At the HSE level, a neutral H interstitial in K2HN3C3O3 (Cmcm) (24-atom cell) shows a largest shift of a host atom of 0.352 Å.
At the r²SCAN level, Zr3TaC2N2 (R-3m) shows an energy of formation of -1.47 eV per atom.
According to v2-sregTM, the neutral titanium vacancy (V_Ti) in cubic Al₃IrTi (Pm3̄m, cubic) (30-atom supercell) has a density of states within about 0.4 eV of the Fermi level of 0.632 states/eV per atom, a spin polarisation near the Fermi level of 14.15 %, a net spin moment of the cell of 2.055 μB and a largest spin moment on one atom of 0.317 μB.
At the r²SCAN+D4 level, the neutral cadmium vacancy (V_Cd) (next to 2 F and 4 O) in monoclinic Cd₅B₃O₉F (Cm, monoclinic) (36-atom supercell) shows a net spin moment of the cell of 2 μB and a largest spin moment on one atom of 0.235 μB.
At the optPBE-vdW level, a neutral phosphorus-on-niobium antisite (P_Nb) in orthorhombic RhNbP (Pnma, orthorhombic) (pure-element reservoirs, 24-atom supercell) (remark: doubtful: it includes the strain energy of another functional's geometry) shows a defect formation energy of 2.17 eV.
According to HISS, rhombohedral Sc₄C₂F(112̄0) (R3̄m, rhombohedral) (4.9 Å slab) has a density of states within about 0.2 eV of the Fermi level of 0.298 states/eV per atom.
At the SCAN+rVV10 level, monoclinic GaKSe₂(001) (C2/c, monoclinic) (10.7 Å slab) shows an ionization potential of 5.57 eV.
At the SOGGA11 level, orthorhombic Ni₃Pt₃FeMn (Pmmm, orthorhombic) shows a density of states within about 0.4 eV of the Fermi level of 0.892 states/eV per atom, a spin polarisation near the Fermi level of -12.16 % and a largest spin moment on one atom of 3.437 μB.